Computed values

Within r2SCAN ΔSCF on r2SCAN+rVV10 geometries, a surface Ti atom (bonded to 7 Si, and to Cl of the adsorbate; 0.1 Å above the adsorbate-free surface's top heavy atom) beside intact adsorbed AlCl3 on pristine (001) facet of C54-type TiSi2 (θ = 0.64 nm⁻²) (remark: its lab check passed, but had no case like this; the thin slab distorts; the surface is metastable, as it has a lower form; at best metastable, as a reacted form is lower; a bond of the surface opens) is found to have a Ti 2p3/2 core-level shift with respect to the substrate line of 0.68 eV, an initial-state part of BE(Ti 2p3/2) − BE(substrate Ti 2p3/2) of 1.06 eV and a relaxation contribution to the Ti 2p3/2 chemical shift with respect to the substrate peak of -0.38 eV.

Within r2SCAN ΔSCF on r2SCAN+rVV10 geometries, a surface Ti atom (bonded to 5 N, and to O of the adsorbate; 0.5 Å above the adsorbate-free surface's top heavy atom; one of 3 alike) beside reacted O3 (split into 3 × O (on Ti)) on TiN(100) (clean surface) (θ = 0.86 nm⁻²) (remark: its lab check passed, but had no case like this; other products may be lower) is found to have a Ti 2p3/2 core-level shift with respect to the substrate line of 0.15 eV, an initial-state part of BE(Ti 2p3/2) − BE(substrate Ti 2p3/2) of -0.87 eV and a relaxation contribution to the Ti 2p3/2 chemical shift with respect to the substrate peak of 1.02 eV.

A Ti atom (in Cl2Ti; bonded to 2 Cl, and to 2 O of the surface) of the adsorbed product of the step O-H* + O-TiCl3* → (O)2TiCl2* + HCl (earlier: TiCl4 binds at O-H and loses Cl as HCl) on hydroxylated anatase TiO2(001) slab with 4.7 terminally bound OH per nm² of surface (θ = 0.78 nm⁻²) was studied in r2SCAN ΔSCF on r2SCAN+rVV10 geometries (remark: not checked against measurements; the real surface's full reconstruction is left out; the product may have lower forms; less sure for a transition metal in a compound), where its Ti 2p3/2 CLS relative to Ti coordinated to 4 Cl in an isolated TiCl4 molecule equals -1.82 eV, its initial-state contribution to the Ti 2p3/2 core-level shift relative to Ti bonded to 4 Cl in gas-phase TiCl4 equals -0.71 eV and its final-state component ΔE_final of the Ti 2p3/2 shift from Ti bonded to 4 Cl in TiCl4 gas equals -1.11 eV.